First-principles data

With PET-MAD-S 1.6 (machine-learned potential), we obtain for the Ag1 Au1 Ba1 Mg1(112̄0) surface (R3m) (7.1 Å thick) a surface energy σ of 0.7 J m⁻².

With r2SCAN meta-GGA, we obtain for neutral silver on the copper site (AgCu) in Ag1 As1 Cu1 O4 (I4̄) (28-atom simulation cell) an avg. 1NN radial relaxation around the defect (+ outward, − inward) of 0.200 Å and a displacement d_max of the most displaced host atom of 0.217 Å.

Calculations on substitutional lithium on the mercury site (LiHg) in Hg1 S1 Se2 Zn2 (P3m1) (1/4 substitution) with DFT (PBEsol) (remark: doubtful: the moment doesn't fit the electron count, so bands are partly filled on this k-mesh) yield a calculated maximum bandgap in the neighbourhood of the Fermi energy of 0.544 eV and a calculated gap between the highest occupied and lowest unoccupied levels of 0.000 eV.

With r2SCAN meta-GGA, we obtain for Zn substituting for Ga in Ag2GaGeTe4 (I-4) (1 in 4) an electronic DOS in a window of about ±0.4 eV centered on the Fermi energy of 0.306 states/eV per atom.

Calculations on the Al2 Ir1 Mg4 Pt1(112̄0) surface (P6̄m2) (10.8 Å thick) with r2SCAN+SOC yield an electronic DOS in a window of about ±0.2 eV centered on the Fermi energy of 0.493 states/eV per atom.

With HSE06 hybrid DFT, we obtain for a substitutional titanium impurity (TiZr) in fcc Zr (1/27 substitution) an electronic DOS in a window of about ±0.4 eV centered on the Fermi energy of 1.180 states/eV per atom.

With DFT (PBEsol), we obtain for the (001) surface of Hf3TiIn (Cmcm) (8.7 Å film) an E_vac − EF of 4.0 eV.

With r2SCAN+rVV10, we obtain for the neutral oxygen vacancy (VO) (next to 3 Co and 1 Ti) in inverse spinel Co₂TiO₄ (Imma) (28-atom cell, chemical potentials of the pure elements) (remark: not the ground state) a ΔEf of 4.7 eV.

Calculations on Mg7In2Ga2 (C2/m) with PET-OMat-S (machine-learned potential) yield a mean atomic volume of 22 A^3/atom.

Calculations on F3 In1 Li1 (P1̄) with EV93 yield a hole eff. mass (directional harmonic avg.) of 1.551 m0.

Calculations on substitutional bismuth on the tellurium site (BiTe) in Hg1 K1 Te1 Tl1 (F4̄3m) (1/8 substitution) with TASK yield a total spin moment ms of the cell of 0.978 Bohr magnetons and a maximum spin magnetic moment on a single atom of 0.330 Bohr magnetons.

Calculations on substitutional selenium on the sulfur site (SeS) (next to 3 Al and 1 Zn) in Al5 S8 Zn1 (F4̄3m) (1/32 substitution) with r2SCAN meta-GGA (remark: doubtful) yield an electronic DOS in a window of about ±0.4 eV centered on the Fermi energy of 0.153 states/eV per atom.

With DFT (PBEsol), we obtain for B4 Co3 Fe2 Ni3 (Amm2) an electronic DOS in a window of about ±0.4 eV centered on the Fermi energy of 0.921 states/eV per atom, a spin polarization near the Fermi level of -39.75 %, a maximum spin magnetic moment on a single atom of 1.935 Bohr magnetons and an excess enthalpy over a mechanical mixture of Amm2 Co₅Ni₃B₄ and Amm2 Fe₅Ni₃B₄ of 9.568 meV/atom.

Calculations on Ba1 O7 Si2 Zn2 (Cmcm) with r2SCAN meta-GGA yield a calculated band gap Eg of 4.0 eV.

Calculations on Cu1 Ni3 O14 V4 (P1) with r2SCAN meta-GGA yield a density of 3.848 g/cc, an average nearest-neighbour interatomic distance of 1.738 Å, a lattice parameter a of 5.496 Å, a b of 5.547 Å, a c-axis lattice parameter of 10.13 Å and an average nearest-neighbor distance around Cu (CN = 4) of 1.941 Å.

Calculations on the Mn3 Sn2(101̄1) surface (R3̄m) (4.5 Å thick) with r2SCAN meta-GGA (remark: not the ground state) yield a calculated band gap Eg of 0.0 eV.

Calculations on the rutile-type CaCl₂(101) surface (3.5 Å thick) with vdW-DF yield a surface energy σ of 0.4 J m⁻².

With DFT (PBEsol), we obtain for O7 Sc2 V2 (C2/m) a maximum spin magnetic moment on a single atom of 0.770 Bohr magnetons.

With HSE06 hybrid DFT, we obtain for the Co4 Hf5 Pd1(110) surface (P4/mmm) (8.8 Å thick) an E_vac − EF of 4.0 eV.

With HISS, we obtain for the Hf2 Ni1 Si2(100) surface (P4/mbm) (9.2 Å thick) a calculated band gap Eg of 0.0 eV.

Calculations on the (11-20) surface of MnCu3Al6 (P3m1) (4.1 Å film) with HSE06 hybrid DFT yield a spin polarization near the Fermi level of -11.05 % and a maximum spin magnetic moment on a single atom of 4.239 Bohr magnetons.

With r2SCAN meta-GGA, we obtain for the neutral magnesium vacancy (VMg) (4-fold site) in Al4 Ga4 Mg5 (P1̄) (26-atom simulation cell) an avg. 1NN radial relaxation around the defect (+ outward, − inward) of -0.102 Å and a displacement d_max of the most displaced host atom of 0.122 Å.

With HSE06 hybrid DFT, we obtain for Mo2W6Cr (Immm) an electronic DOS in a window of about ±0.4 eV centered on the Fermi energy of 0.376 states/eV per atom and an excess enthalpy over a mechanical mixture of I4/mmm Mo₈Cr and I4/mmm W₈Cr of -7.806 meV/atom.

With r2SCAN meta-GGA, we obtain for the Ag4 Cu1 Zn5(110) surface (P4/mmm) (4.2 Å thick) (remark: doubtful) an electronic DOS in a window of about ±0.2 eV centered on the Fermi energy of 0.290 states/eV per atom.